According to optB88-vdW//rev-vdW-DF2, the reaction HiPr-amd* → iPr-amd* + H* on Ni/Si-terminated NiSi(111) (HiPr-amd: N,N'-diisopropylacetamidine, iPr-amd: N,N'-diisopropylacetamidinate) (remark: the same calculation in rev-vdW-DF2 missed its lab check) has a barrier height from the adsorbed reactant to the transition state of 0.66 eV and an apparent activation energy relative to the gas-phase reactant of -1.75 eV.